DFT results

At the r2SCAN+rVV10 level, wurtzite AlN co-doped with Zn (16.7% of cation sites) and Zr (16.7% of cation sites) (zero stress, single Al32Zn8Zr8N48 SQS, homogeneous polarization switching via the nonpolar h-BN-like phase) shows a mean distance moved by the anions relative to the cations of 1.138 Å and a path-averaged dynamical charge of the anion of -2.97 e.
At the r2SCAN ΔSCF on HSE06 geometries level, a Hf atom (bonded to 6 O at 1.95 to 2.63 Å; 2.8 Å into the amorphous HfO2 from the interface) in a stack of HfO2 on (001) germanium (remark: atoms' shifts narrowly missed their lab check; one small model of the interface; the frozen core made Hf's shifts 21% too large in test molecules) shows a Hf 4f CLS vs. mean BE inside a-HfO2 of -0.22 eV.
According to B3LYP-D4/C-PCM, the reaction of HBr with InCl2(H2O)–AsH2 (model compound for InAs) that cleaves the In–As linkage in aqueous solution (3 additional explicit water molecules, 1 M preassociated etchant, incoming ligand binds to the metal first) (remark: this method missed its lab check; the metal has fewer neighbors than in many solids, so may react far more easily than its film; the metal may hold too few waters; ωB97M-V's barriers on metals are below measured ones) has a ΔG(lower → upper point) at T = 25 °C using the barrier-determining pair from ωB97M-V of 45.5 kJ/mol.
At the r2SCAN+rVV10//rev-vdW-DF2 level, the reaction Ru(PhEt)(chd)(g) + 10 H2(g) → Ru(s) + C6H6(g) + 8 CH4(g) (PhEt: ethylbenzene, chd: 1,3-cyclohexadiene) (remark: this method missed its lab check, putting depositions too far uphill) shows a ZPE-uncorrected reaction energy (electronic energies only) of -9.40 eV, a Gibbs free energy change at 200 °C for gaseous reactants and products each at 1 bar of -7.54 eV, a Gibbs free energy change at 300 °C for gaseous reactants and products each at 1 bar of -7.43 eV and a Gibbs free energy change at 400 °C for gaseous reactants and products each at 1 bar of -7.29 eV.